Computed values

With r2SCAN, we obtain for Ag2AuZn (P4/mmm) an ε2 at 0.5 eV excluding the intraband (Drude) term of 30, an ε2 at 0.75 eV excluding the intraband (Drude) term of 39, an ε2 at 1 eV excluding the intraband (Drude) term of 19, an ε2 at 1.25 eV excluding the intraband (Drude) term of 12, an ε2 at 1.5 eV excluding the intraband (Drude) term of 6.0 and an ε2 at 2 eV excluding the intraband (Drude) term of 5.4. With r2SCAN, we obtain for Lu2Cu2In (P4/mbm) an ε2 at 3 eV excluding the intraband (Drude) term of 11 and an ε2 at 5 eV excluding the intraband (Drude) term of 6.0. With r2SCAN, we obtain for YNi2Al (P63/mmc) an ε2 at 3 eV excluding the intraband (Drude) term of 8.0 and an ε2 at 5 eV excluding the intraband (Drude) term of 6.4. With r2SCAN, we obtain for LaNi2RuGa4 (R-3m) an ε2 at 3 eV excluding the intraband (Drude) term of 11 and an ε2 at 5 eV excluding the intraband (Drude) term of 9.4. With r2SCAN, we obtain for BaZnGaAl2 (I4mm) an ε2 at 3 eV excluding the intraband (Drude) term of 18 and an ε2 at 5 eV excluding the intraband (Drude) term of 5.7. With r2SCAN, we obtain for Sc5SiS4 (I4/m) an ε2 at 3 eV excluding the intraband (Drude) term of 6.9 and an ε2 at 5 eV excluding the intraband (Drude) term of 5.3. Calculations on LaYbSn (I4/mmm) with r2SCAN yield an ε2 at 0.5 eV excluding the intraband (Drude) term of 36, an ε2 at 0.75 eV excluding the intraband (Drude) term of 23, an ε2 at 1 eV excluding the intraband (Drude) term of 20, an ε2 at 1.25 eV excluding the intraband (Drude) term of 18, an ε2 at 1.5 eV excluding the intraband (Drude) term of 22 and an ε2 at 2 eV excluding the intraband (Drude) term of 17. Calculations on La2Al3Si2 (C2/m) with r2SCAN yield an ε2 at 0.5 eV excluding the intraband (Drude) term of 40, an ε2 at 0.75 eV excluding the intraband (Drude) term of 44, an ε2 at 1 eV excluding the intraband (Drude) term of 41, an ε2 at 1.25 eV excluding the intraband (Drude) term of 35, an ε2 at 1.5 eV excluding the intraband (Drude) term of 31 and an ε2 at 2 eV excluding the intraband (Drude) term of 27. With r2SCAN, we obtain for YAcCu2Ge2 (P-3m1) an ε2 at 0.5 eV excluding the intraband (Drude) term of 17, an ε2 at 0.75 eV excluding the intraband (Drude) term of 18, an ε2 at 1 eV excluding the intraband (Drude) term of 27, an ε2 at 1.25 eV excluding the intraband (Drude) term of 27, an ε2 at 1.5 eV excluding the intraband (Drude) term of 22 and an ε2 at 2 eV excluding the intraband (Drude) term of 18. With r2SCAN, we obtain for Sr2Ag4ZnIn3 (P-4m2) an ε2 at 0.5 eV excluding the intraband (Drude) term of 67, an ε2 at 0.75 eV excluding the intraband (Drude) term of 46, an ε2 at 1 eV excluding the intraband (Drude) term of 29, an ε2 at 1.25 eV excluding the intraband (Drude) term of 24, an ε2 at 1.5 eV excluding the intraband (Drude) term of 21 and an ε2 at 2 eV excluding the intraband (Drude) term of 9.5. With r2SCAN, we obtain for B2 TbZn an ε2 at 3 eV excluding the intraband (Drude) term of 13 and an ε2 at 5 eV excluding the intraband (Drude) term of 5.4. With r2SCAN, we obtain for Sc2Pd5Ag (Pbam) an ε2 at 0.5 eV excluding the intraband (Drude) term of 8.7, an ε2 at 0.75 eV excluding the intraband (Drude) term of 3.6, an ε2 at 1 eV excluding the intraband (Drude) term of 2.1, an ε2 at 1.25 eV excluding the intraband (Drude) term of 6.0, an ε2 at 1.5 eV excluding the intraband (Drude) term of 18 and an ε2 at 2 eV excluding the intraband (Drude) term of 33. Calculations on PrMnGe (P4/nmm) with r2SCAN yield an ε2 at 0.5 eV excluding the intraband (Drude) term of 7.4, an ε2 at 0.75 eV excluding the intraband (Drude) term of 27, an ε2 at 1 eV excluding the intraband (Drude) term of 23, an ε2 at 1.25 eV excluding the intraband (Drude) term of 23, an ε2 at 1.5 eV excluding the intraband (Drude) term of 22 and an ε2 at 2 eV excluding the intraband (Drude) term of 22. Calculations on Y3P2Se (Immm) with r2SCAN yield an ε2 at 3 eV excluding the intraband (Drude) term of 7.4 and an ε2 at 5 eV excluding the intraband (Drude) term of 8.9. Calculations on Zr2Ti5Ni2Al (P4/mbm) with r2SCAN yield an ε2 at 0.5 eV excluding the intraband (Drude) term of 64, an ε2 at 0.75 eV excluding the intraband (Drude) term of 55, an ε2 at 1 eV excluding the intraband (Drude) term of 42, an ε2 at 1.25 eV excluding the intraband (Drude) term of 35, an ε2 at 1.5 eV excluding the intraband (Drude) term of 30 and an ε2 at 2 eV excluding the intraband (Drude) term of 26. Calculations on Mg4Rh2SnGe (P-6m2) with r2SCAN yield an ε2 at 0.5 eV excluding the intraband (Drude) term of 23, an ε2 at 0.75 eV excluding the intraband (Drude) term of 22, an ε2 at 1 eV excluding the intraband (Drude) term of 17, an ε2 at 1.25 eV excluding the intraband (Drude) term of 13, an ε2 at 1.5 eV excluding the intraband (Drude) term of 14 and an ε2 at 2 eV excluding the intraband (Drude) term of 14. With r2SCAN, we obtain for La5RuIr2 (Cm) an ε2 at 0.5 eV excluding the intraband (Drude) term of 52, an ε2 at 0.75 eV excluding the intraband (Drude) term of 40, an ε2 at 1 eV excluding the intraband (Drude) term of 30, an ε2 at 1.25 eV excluding the intraband (Drude) term of 25, an ε2 at 1.5 eV excluding the intraband (Drude) term of 23 and an ε2 at 2 eV excluding the intraband (Drude) term of 20. Calculations on Sr3Ir4Zn4 (I-43m) with r2SCAN yield an ε2 at 3 eV excluding the intraband (Drude) term of 6.3 and an ε2 at 5 eV excluding the intraband (Drude) term of 4.6. With r2SCAN, we obtain for Ca3LaPt2 (Pmc21) an ε2 at 0.5 eV excluding the intraband (Drude) term of 72, an ε2 at 0.75 eV excluding the intraband (Drude) term of 44, an ε2 at 1 eV excluding the intraband (Drude) term of 34, an ε2 at 1.25 eV excluding the intraband (Drude) term of 25, an ε2 at 1.5 eV excluding the intraband (Drude) term of 21 and an ε2 at 2 eV excluding the intraband (Drude) term of 12. Calculations on Ni2AuAl3 (P4/mmm) with r2SCAN yield an ε2 at 3 eV excluding the intraband (Drude) term of 9.6 and an ε2 at 5 eV excluding the intraband (Drude) term of 8.2. Calculations on Sc3InSn2 (C2/c) with r2SCAN yield an ε2 at 3 eV excluding the intraband (Drude) term of 14 and an ε2 at 5 eV excluding the intraband (Drude) term of 10. Calculations on HgTl2Pb2 (I4/mmm) with r2SCAN yield an ε2 at 3 eV excluding the intraband (Drude) term of 9.6 and an ε2 at 5 eV excluding the intraband (Drude) term of 2.7. With r2SCAN, we obtain for ScNbZn17 (R3m) an ε2 at 0.5 eV excluding the intraband (Drude) term of 73, an ε2 at 0.75 eV excluding the intraband (Drude) term of 60, an ε2 at 1 eV excluding the intraband (Drude) term of 35, an ε2 at 1.25 eV excluding the intraband (Drude) term of 29, an ε2 at 1.5 eV excluding the intraband (Drude) term of 29 and an ε2 at 2 eV excluding the intraband (Drude) term of 28. With r2SCAN, we obtain for Pt2AgSn (Fm-3m) an ε2 at 0.5 eV excluding the intraband (Drude) term of 13, an ε2 at 0.75 eV excluding the intraband (Drude) term of 4.7, an ε2 at 1 eV excluding the intraband (Drude) term of 2.5, an ε2 at 1.25 eV excluding the intraband (Drude) term of 2.3, an ε2 at 1.5 eV excluding the intraband (Drude) term of 3.8 and an ε2 at 2 eV excluding the intraband (Drude) term of 7.3.